Calculated properties

PBEsol predicts that Zr6WPt [I4/mmm] (under 3 GPa) has a mean atomic volume of 19.5 Å3/atom.